Simulation summary

LAK on r²SCAN geometries gives an O atom (bonded to 1 In and 3 Zn; 2.41 Å from the defect) at an O vacancy holding two H (charge 0; as two H on metals; the missing O was bonded to 1 In and 3 Zn; nearest metals Zn at 1.8 Å, In at 1.8 Å, Zn at 2.2 Å, Zn at 2.7 Å and In at 3.2 Å) in non-crystalline In-Zn oxide of metal composition In:Zn = 1:2 (remark: such values missed their lab check; a learned potential made the glass) a C_Q (e²qQ/h) of ¹⁷O of -1.88 MHz.

LAK on r²SCAN geometries gives an O atom (bonded to 1 In and 3 Zn; 2.80 Å from the defect) at interstitial H (charge -1; as H on metal; nearest metals Zn at 1.8 Å, In at 2.0 Å, In at 3.3 Å, In at 3.3 Å and In at 3.4 Å) in non-crystalline In-Zn oxide of metal composition In:Zn = 5:1 (remark: such values missed their lab check; a learned potential made the glass; usually not the lowest form at this charge) a C_Q (e²qQ/h) of ¹⁷O of -1.26 MHz.

r2SCAN meta-GGA gives an O atom (bonded to 2 In and 2 Ga; 2.79 Å from the defect) at interstitial H (charge -1; as H on metal; nearest metals In at 1.8 Å, In at 1.9 Å, Ga at 2.6 Å, Ga at 3.0 Å and Ga at 3.1 Å) in non-crystalline In-Ga oxide of metal composition In:Ga = 1:2 (remark: such values missed their lab check; a learned potential made the glass; usually not the lowest form at this charge; includes a lasting rearrangement of the glass) a C_Q (e²qQ/h) of ¹⁷O of -2.96 MHz and an asymmetry parameter η of the electric field gradient tensor of 0.52.

HSE06 on r²SCAN geometries gives an O atom (bonded to 2 In, 1 Ga and 1 Zn; 1.97 Å from the defect) at an O vacancy (charge +2; the missing O was bonded to 2 Ga and 1 Zn; nearest metals Zn at 2.0 Å, Ga at 2.4 Å, Ga at 3.0 Å, Zn at 3.5 Å and In at 3.6 Å) in amorphous In-Ga-Zn oxide (In:Ga:Zn = 1:4:1) (remark: such values missed their lab check; a learned potential made the glass) a C_Q (e²qQ/h) of ¹⁷O of 3.93 MHz.

r2SCAN meta-GGA gives an O atom (bonded to 2 Ga and 1 Zn; 3.36 Å from the defect) at an O vacancy (charge 0; the missing O was bonded to 4 Zn; nearest metals Zn at 1.8 Å, Zn at 1.8 Å, Zn at 1.9 Å, Zn at 3.0 Å and Ga at 3.3 Å) in non-crystalline Ga-Zn oxide of metal composition Ga:Zn = 1:1 (remark: such values missed their lab check; a learned potential made the glass) a C_Q (e²qQ/h) of ¹⁷O of 4.59 MHz and an asymmetry parameter η of the electric field gradient tensor of 0.13.

r2SCAN meta-GGA gives an O atom (of a hydroxyl; neighbours Zn at 1.92 Å (which has 4 O), In at 2.46 Å (4 O), In at 2.59 Å (6 O); H at 0.992 Å; 0.99 Å from the defect) at interstitial H (charge -1; as a hydroxyl; nearest metals Zn at 2.5 Å, In at 2.8 Å, In at 3.0 Å, In at 3.1 Å and Zn at 3.2 Å) in amorphous 2:1:2 indium-gallium-zinc oxide (remark: such values missed their lab check; a learned potential made the glass; metals trap two of the electrons, and in HSE06 such forms are almost never as stable as charge +1) a C_Q (e²qQ/h) of ¹⁷O of -4.41 MHz and an asymmetry parameter η of the electric field gradient tensor of 0.82.

HSE06 on r²SCAN geometries predicts that an O atom (bonded to 4 In; 2.47 Å from the defect) at interstitial H (charge -1; as H on metal; nearest metals Ga at 1.6 Å, In at 2.8 Å, In at 3.1 Å, In at 3.3 Å and Ga at 3.3 Å) in amorphous In-Ga-Zn oxide (In:Ga:Zn = 4:1:1) (remark: such values missed their lab check; a learned potential made the glass; usually not the lowest form at this charge) has a C_Q (e²qQ/h) of ¹⁷O of 3.29 MHz.

HSE06 on r²SCAN geometries gives an O atom (bonded to 1 In, 1 Ga and 2 Zn; 2.71 Å from the defect) at interstitial H (charge -1; as H on metal; nearest metals Zn at 1.7 Å, Ga at 1.9 Å, Ga at 2.8 Å, In at 2.8 Å and Zn at 2.9 Å) in amorphous 1:3:6 indium-gallium-zinc oxide (remark: such values missed their lab check; a learned potential made the glass; usually not the lowest form at this charge; the sign means little, as η is near 1) a C_Q (e²qQ/h) of ¹⁷O of -2.55 MHz.

HSE06 on r²SCAN geometries gives an O atom (bonded to 3 Ga at 1.83 to 1.89 Å) in non-crystalline Ga-Zn oxide of metal composition Ga:Zn = 2:1 (pristine structure from quench run 6) (remark: such values missed their lab check; a learned potential made the glass) a C_Q (e²qQ/h) of ¹⁷O of 4.93 MHz.

LAK on r²SCAN geometries predicts that an O atom (bonded to 4 In; 3.18 Å from the defect) at interstitial H (charge +1; as a hydroxyl; nearest metals In at 2.6 Å, In at 2.6 Å, In at 2.6 Å, In at 2.7 Å and In at 2.8 Å) in amorphous In₂O₃ (remark: such values missed their lab check; a learned potential made the glass) has a C_Q (e²qQ/h) of ¹⁷O of 1.20 MHz.

r2SCAN meta-GGA predicts that an O atom (bonded to 1 In and 2 Zn; 3.93 Å from the defect) at an O vacancy (charge 0; the missing O was bonded to 1 In and 2 Zn; nearest metals Zn at 1.4 Å, Zn at 1.7 Å, In at 1.9 Å, Zn at 3.4 Å and Zn at 3.5 Å) in non-crystalline In-Zn oxide of metal composition In:Zn = 1:1 (remark: such values missed their lab check; a learned potential made the glass) has a C_Q (e²qQ/h) of ¹⁷O of 5.20 MHz and an asymmetry parameter η of the electric field gradient tensor of 0.68.

HSE06 on r²SCAN geometries gives an O atom (bonded to 3 Ga at 1.86 to 1.87 Å) in amorphous Ga₂O₃ (pristine structure from quench run 5) (remark: such values missed their lab check; a learned potential made the glass) a C_Q (e²qQ/h) of ¹⁷O of 5.85 MHz.

HSE06 on r²SCAN geometries predicts that an O atom (bonded to 1 In and 2 Ga at 1.86 to 2.16 Å) in amorphous In-Ga-Zn oxide (In:Ga:Zn = 2:3:1) (defect-free, quenched sample 7) (remark: such values missed their lab check; a learned potential made the glass) has a C_Q (e²qQ/h) of ¹⁷O of 5.63 MHz.

HSE06 on r²SCAN geometries predicts that an O atom (bonded to 3 Ga at 1.90 to 1.93 Å) in amorphous In-Ga oxide (In:Ga = 1:5) (defect-free, quenched sample 5) (remark: such values missed their lab check; a learned potential made the glass) has a C_Q (e²qQ/h) of ¹⁷O of 5.20 MHz.

r2SCAN meta-GGA gives an O atom (bonded to 1 In and 2 Ga; to 2 In and 2 Ga without the defect; 2.75 Å from the defect) at interstitial H (charge +1; as a hydroxyl; nearest metals In at 2.4 Å, In at 2.4 Å, In at 3.0 Å, Ga at 3.1 Å and Ga at 3.1 Å) in non-crystalline In-Ga oxide of metal composition In:Ga = 2:1 (remark: such values missed their lab check; a learned potential made the glass) a C_Q (e²qQ/h) of ¹⁷O of 4.73 MHz and an asymmetry parameter η of the electric field gradient tensor of 0.48.

HSE06 on r²SCAN geometries predicts that an O atom (bonded to 1 In and 2 Ga; 3.34 Å from the defect) at an O vacancy holding one H (charge -1; as H on metal; the missing O was bonded to 3 In; nearest metals In at 2.1 Å, In at 2.6 Å, In at 2.6 Å, Ga at 2.6 Å and Ga at 3.1 Å) in amorphous 2:1:3 indium-gallium-zinc oxide (remark: such values missed their lab check; a learned potential made the glass; the structure isn't a minimum in HSE06; it may ionize in a larger cell; metals trap two of the electrons, and in HSE06 such forms are almost never as stable as charge +1) has a C_Q (e²qQ/h) of ¹⁷O of 4.05 MHz.

LAK on r²SCAN geometries gives an O atom (bonded to 3 In and 1 Zn; to 3 In without the defect; 3.82 Å from the defect) at interstitial H (charge +1; as a hydroxyl; nearest metals Zn at 2.4 Å, In at 2.6 Å, Zn at 2.8 Å, Ga at 3.2 Å and Ga at 3.4 Å) in amorphous 3:2:1 indium-gallium-zinc oxide (remark: such values missed their lab check; a learned potential made the glass) a C_Q (e²qQ/h) of ¹⁷O of -3.36 MHz.

r2SCAN meta-GGA gives an O atom (bonded to 2 In, 1 Ga and 1 Zn; to 1 In, 1 Ga and 2 Zn without the defect; 2.00 Å from the defect) at an O vacancy with one H 4.0 Å away (charge +1; as H on metal; the missing O was bonded to 1 In and 2 Zn; the metals nearest to the vacant site are Zn at 1.8 Å, In at 2.2 Å, Zn at 2.3 Å, In at 2.8 Å and Ga at 3.1 Å) in InGaZnO₄ quenched into the amorphous state at 270 K ps⁻¹ (remark: such values missed their lab check; a learned potential made the glass; includes a lasting rearrangement of the glass) a C_Q (e²qQ/h) of ¹⁷O of -2.44 MHz and an asymmetry parameter η of the electric field gradient tensor of 0.21.

LAK on r²SCAN geometries gives an O atom (bonded to 4 Zn; 2.98 Å from the defect) at interstitial H (charge +1; as a hydroxyl; nearest metals Zn at 2.4 Å, Ga at 2.4 Å, Zn at 2.6 Å, In at 2.7 Å and Ga at 2.8 Å) in amorphous 1:1:4 indium-gallium-zinc oxide (remark: such values missed their lab check; a learned potential made the glass; includes a lasting rearrangement of the glass) a C_Q (e²qQ/h) of ¹⁷O of 1.84 MHz.

r2SCAN meta-GGA gives an O atom (bonded to 3 In; 2.71 Å from the defect) at an O vacancy (charge 0; the missing O was bonded to 4 In; nearest metals In at 1.7 Å, In at 2.2 Å, In at 2.4 Å, In at 2.8 Å and In at 3.3 Å) in non-crystalline In-Ga oxide of metal composition In:Ga = 3:1 (remark: such values missed their lab check; a learned potential made the glass; it may ionize in a larger cell) a C_Q (e²qQ/h) of ¹⁷O of 4.83 MHz and an asymmetry parameter η of the electric field gradient tensor of 0.10.

r2SCAN meta-GGA predicts that an O atom (bonded to 4 Zn at 1.91 to 2.05 Å) (the lower in coupling of 2 such) in non-crystalline Ga-Zn oxide of metal composition Ga:Zn = 1:5 (pristine structure from quench run 6) (remark: such values missed their lab check; a learned potential made the glass) has a C_Q (e²qQ/h) of ¹⁷O of 1.75 MHz and an asymmetry parameter η of the electric field gradient tensor of 0.76.

r2SCAN meta-GGA predicts that an O atom (bonded to 4 In; 2.79 Å from the defect) at an O vacancy holding one H (charge -1; as H on metal; the missing O was bonded to 3 In; nearest metals In at 1.8 Å, In at 2.1 Å, In at 2.7 Å, In at 3.5 Å and In at 3.6 Å) in non-crystalline In-Zn oxide of metal composition In:Zn = 2:1 (remark: such values missed their lab check; a learned potential made the glass; it may ionize in a larger cell; metals trap two of the electrons, and in HSE06 such forms are almost never as stable as charge +1) has a C_Q (e²qQ/h) of ¹⁷O of -1.19 MHz and an asymmetry parameter η of the electric field gradient tensor of 0.72.

HSE06 on r²SCAN geometries gives an O atom (neighbours Zn at 1.98 Å (which has 5 O), In at 2.01 Å (4 O), In at 2.04 Å (4 O); 3.12 Å from the defect) at an O vacancy holding one H (charge +1; as H on metal; the missing O was bonded to 2 In and 1 Ga; nearest metals Ga at 1.8 Å, In at 2.5 Å, In at 2.5 Å, Zn at 3.2 Å and In at 3.6 Å) in amorphous 5:1:6 indium-gallium-zinc oxide (remark: such values missed their lab check; a learned potential made the glass) a C_Q (e²qQ/h) of ¹⁷O of 6.71 MHz and an asymmetry parameter η of the electric field gradient tensor of 0.42.

LAK on r²SCAN geometries predicts that an O atom (bonded to 2 In and 2 Ga; 3.68 Å from the defect) at an O vacancy with one H 3.5 Å away (charge -1; as H on metal; the missing O was bonded to 3 In and 1 Zn; the metals nearest to the vacant site are In at 1.9 Å, In at 2.2 Å, In at 2.2 Å, In at 2.4 Å and Zn at 2.9 Å) in amorphous 4:2:3 indium-gallium-zinc oxide (remark: such values missed their lab check; a learned potential made the glass; it may ionize in a larger cell; metals trap two of the electrons, and in HSE06 such forms are almost never as stable as charge +1) has a C_Q (e²qQ/h) of ¹⁷O of 1.59 MHz.

r2SCAN meta-GGA predicts that an O atom (bonded to 2 Ga and 1 Zn; 3.15 Å from the defect) at an O vacancy (charge 0; the missing O was bonded to 1 Ga and 2 Zn; nearest metals Zn at 1.3 Å, Ga at 1.6 Å, Zn at 1.7 Å, Zn at 3.4 Å and Ga at 3.5 Å) in non-crystalline Ga-Zn oxide of metal composition Ga:Zn = 1:2 (remark: such values missed their lab check; a learned potential made the glass) has a C_Q (e²qQ/h) of ¹⁷O of 4.67 MHz and an asymmetry parameter η of the electric field gradient tensor of 0.52.

r2SCAN meta-GGA predicts that an O atom (neighbours Ga at 1.84 Å (which has 4 O), Ga at 1.94 Å (3 O), Ga at 1.98 Å (3 O); 2.49 Å from the defect) at an O vacancy with one H 2.0 Å away (charge -1; as H on metal; the missing O was bonded to 3 Ga; the metals nearest to the vacant site are Ga at 1.2 Å, Ga at 1.5 Å, Ga at 2.9 Å, Ga at 3.3 Å and Ga at 3.5 Å) in non-crystalline Ga-Zn oxide of metal composition Ga:Zn = 5:1 (remark: such values missed their lab check; a learned potential made the glass; metals trap two of the electrons; includes a lasting rearrangement of the glass) has a C_Q (e²qQ/h) of ¹⁷O of 5.89 MHz and an asymmetry parameter η of the electric field gradient tensor of 0.47.

HSE06 on r²SCAN geometries predicts that an O atom (bonded to 2 In and 1 Ga at 1.85 to 2.13 Å) in amorphous 3:1:1 indium-gallium-zinc oxide (pristine structure from quench run 5) (remark: such values missed their lab check; a learned potential made the glass; the sign means little, as η is near 1) has a C_Q (e²qQ/h) of ¹⁷O of 3.76 MHz.

LAK on r²SCAN geometries gives an O atom (bonded to 1 Ga and 2 Zn; 3.14 Å from the defect) at interstitial H (charge -1; as H on metal; nearest metals Zn at 1.8 Å, In at 2.0 Å, Zn at 2.0 Å, Ga at 3.1 Å and Zn at 3.6 Å) in amorphous 1:3:2 indium-gallium-zinc oxide (remark: such values missed their lab check; a learned potential made the glass; usually not the lowest form at this charge; includes a lasting rearrangement of the glass) a C_Q (e²qQ/h) of ¹⁷O of 4.76 MHz.

LAK on r²SCAN geometries gives an O atom (bonded to 1 In, 1 Ga and 2 Zn; 2.92 Å from the defect) at an O vacancy holding one H (charge -1; as H on metal; the missing O was bonded to 1 In, 1 Ga and 1 Zn; nearest metals Ga at 1.7 Å, In at 2.2 Å, Zn at 2.4 Å, Zn at 3.1 Å and Zn at 3.2 Å) in amorphous 1:1:2 indium-gallium-zinc oxide (remark: such values missed their lab check; a learned potential made the glass; it may ionize in a larger cell; metals trap two of the electrons, and in HSE06 such forms are almost never as stable as charge +1; the sign means little, as η is near 1) a C_Q (e²qQ/h) of ¹⁷O of -3.15 MHz.

HSE06 on r²SCAN geometries predicts that an O atom (bonded to 4 In; 2.97 Å from the defect) at an O vacancy holding one H (charge +1; as H on metal; the missing O was bonded to 4 In; nearest metals In at 2.1 Å, In at 2.1 Å, In at 2.5 Å, In at 2.9 Å and Zn at 3.7 Å) in amorphous 10:1:1 indium-gallium-zinc oxide (remark: such values missed their lab check; a learned potential made the glass) has a C_Q (e²qQ/h) of ¹⁷O of 2.76 MHz.

LAK on r²SCAN geometries gives an O atom (bonded to 2 In and 1 Zn; 3.17 Å from the defect) at an O vacancy (charge +2; the missing O was bonded to 2 In, 1 Ga and 1 Zn; nearest metals In at 2.1 Å, Ga at 2.4 Å, In at 2.7 Å, Zn at 2.7 Å and In at 3.5 Å) in amorphous In-Ga-Zn oxide (In:Ga:Zn = 2:1:1) (remark: such values missed their lab check; a learned potential made the glass) a C_Q (e²qQ/h) of ¹⁷O of 5.37 MHz.

r2SCAN meta-GGA gives an O atom (bonded to 1 In, 1 Ga and 1 Zn; 2.90 Å from the defect) at an O vacancy holding one H (charge -1; as H on metal; the missing O was bonded to 1 In and 2 Ga; nearest metals Ga at 1.7 Å, Ga at 2.1 Å, Ga at 2.5 Å, In at 3.2 Å and In at 3.4 Å) in amorphous 1:2:1 indium-gallium-zinc oxide (remark: such values missed their lab check; a learned potential made the glass; metals trap two of the electrons, and in HSE06 such forms are almost never as stable as charge +1; includes a lasting rearrangement of the glass) a C_Q (e²qQ/h) of ¹⁷O of -3.78 MHz and an asymmetry parameter η of the electric field gradient tensor of 0.57.